First-principles data

DD-r2SCANH with spin-orbit coupling gives B3 Cs1 O9 Zn4 (space group P2/c, monoclinic) a computed band gap of 6.8 eV.
r2SCAN meta-GGA predicts that ordered Hf0.5Ti0.5Ga2 (space group I-4m2, tetragonal) has a volume of 16 Å3/atom.
r2SCAN meta-GGA predicts that Hf5 Mg3 O13(001) surface (space group P1, triclinic) has a surface energy per unit area of 1.5 J/m2.
r2SCAN meta-GGA predicts that Ba4 Cs2 Ge6 Hf2 N17 Sc20 (space group I4/mmm, tetragonal) (remark: the magnetic order is undecided) has a magnetic moment per atom of 0.0 μB/atom.
r2SCAN+rVV10 predicts that AgHg2InS4 (space group I-42m) has a G of 13 GPa and a Young's modulus E of 36 GPa.
r2SCAN+rVV10 predicts that the (100) surface of Ru2GaP (space group P21) has a surface energy per unit area of 2.1 J/m2.
optB86b-vdW gives NbI2 (niobium(II) iodide) (space group I-4m2, tetragonal) a magnetic moment per atom of 0.0 μB/atom.
r2SCAN meta-GGA predicts that Ag3 Ga3 O12 Te2 (space group Ia-3d, cubic) has a volume of 12 Å3/atom.
r2SCAN meta-GGA predicts that Co1 Ga2 Sc3(102) surface (space group P4/mmm, tetragonal) has a surface energy per unit area of 1.6 J/m2.
r2SCAN+rVV10 gives Sr2PdC6H3 (space group P-3c1, trigonal) a formation energy from the elements of -0.2 eV/atom.
r2SCAN meta-GGA gives Mo2 O36 Sc17 Ta1 Tc1 (space group P1, triclinic) a G of 84 GPa and a Young's modulus E of 219 GPa.
r2SCAN meta-GGA gives Ba1 Fe1 Ge3 Mn4 (space group P4/mmm, tetragonal) (remark: the magnetic order is undecided) a magnetic moment per atom of 0.0 μB/atom.
r2SCAN meta-GGA gives Co1 Fe6 Zn1(001) surface (space group P4/mmm, tetragonal) (slab: large) an Ead of H using r²SCAN of -0.30 eV, an Ead of N using r²SCAN of -1.35 eV and a r²SCAN adsorption energy difference ΔE_H* − ΔE_N* of 1.05 eV.
HSE06 hybrid DFT gives LiCu2B3S6 (space group I-42d) a computed band gap of 2.8 eV.
r2SCAN meta-GGA gives the (10-10) surface of Sc2GeSe (space group P63/mmc) a surface energy per unit area of 1.0 J/m2.
r2SCAN+rVV10 predicts that Ga3 Na3 Se8 Si1 (space group P-1, triclinic) has a formation energy from the elements of -0.9 eV/atom.
r2SCAN+U predicts that Nb1 O6 V2 (space group Pc, monoclinic) has a formation energy from the elements of -2.7 eV/atom.
r2SCAN meta-GGA gives Ge7 Ni16 Sc6 (space group Fm-3m, cubic) a formation energy from the elements of -0.6 eV/atom.
r2SCAN meta-GGA predicts that As2 Au1 In3 Te2 (space group P-4m2, tetragonal) has a volume of 31 Å3/atom.
r2SCAN meta-GGA predicts that As11 Mo15 (space group Cm, monoclinic) has a ρ_calc of 8.35 g/cm^3, an energy above the lowest-energy combination of other phases of 86 meV per atom, an E_coh of 4.67 eV/atom and a D(EF) of 0.51 per eV per atom.
r2SCAN+rVV10 gives SrZrSb (space group I4/mmm) a bulk modulus K of 52 GPa.
r2SCAN meta-GGA predicts that Sr2Ta2O7 (strontium pyrotantalate) (space group P2_1/c, monoclinic) has a magnetic moment per atom of 0.0 μB/atom.
r2SCAN meta-GGA gives Ir1 Zn1 Zr1 (space group Cmcm, orthorhombic) a formation energy from the elements of -0.8 eV/atom.
optB86b-vdW gives hexagonal germanium(II) selenide a formation energy from the elements of -0.3 eV/atom. Experimentally, GeSe (Pnma) has a formation enthalpy of -50.3 kJ/mol (298.15 K, fluorine combustion calorimetry).
r2SCAN meta-GGA predicts that Ca3 Mo1 O6 (space group R-3c, rhombohedral) has a G of 52 GPa and a Young's modulus E of 133 GPa.
r2SCANh predicts that O47 Pd1 Sb32 (space group P1, triclinic) has a computed band gap with SOC of 2.41 eV and a ρ_calc of 5.71 g/cm^3.
HSE06 hybrid DFT gives Hg1 Se4 Sn4 (space group C2/m, monoclinic) a computed minimum direct band gap of 1.12 eV and a computed band gap with SOC of 0.98 eV.
DFT (PBEsol) gives Na2Ti4O9 (space group C2/m) a bulk modulus K of 127 GPa.
r2SCAN meta-GGA predicts that Hf7 O16 Sn1 (space group P1, triclinic) has a ρ_calc of 9.71 g/cm^3, an energy above the lowest-energy combination of other phases of 31 meV per atom and an E_coh of 7.41 eV/atom.
r2SCAN meta-GGA predicts that O2 Os2 Ti5 (space group P4/mmm, tetragonal) has a volume of 13 Å3/atom.
r2SCAN meta-GGA gives Ba3Ge4 (space group Cmcm) a ρ_calc of 5.07 g/cm^3, an energy above the lowest-energy combination of other phases of 42 meV per atom, an E_coh of 3.73 eV/atom and a D(EF) of 0.14 per eV per atom.
r2SCAN meta-GGA predicts that RbReO4 (rubidium perrhenate) (space group I4_1/a, tetragonal) has a formation energy from the elements of -2.0 eV/atom. As measured, it has a formation enthalpy of -256.9 kcal/mol (298 K).